TiN(111), with a full layer of NH in the places of the next N versus amorphous HfO2 with 6.7 OH per nm², initial uptake of MoO2Cl2 after the inhibitor (dimethylamino)trimethylsilane (100 Pa; a layer with a one-molecule gap in each cell wherever it stays), under 10 Pa of precursor; transition-state theory on rev-vdW-DF2//r²SCAN+rVV10 (no better than guessing on published processes) (remark: this method missed its lab check on sticking probabilities; first steps on ideal surfaces, not a film's selectivity; one patch of a glass that a learned potential made; the limits are for a further step that takes 1 s or no time; this approach missed its lab check on selectivity); lower limit of log10 of the uptake rate on NH-covered TiN over that on HfO2 (250 °C): -6.5; upper limit of log10 of the uptake rate on NH-covered TiN over that on HfO2 (250 °C): -3.3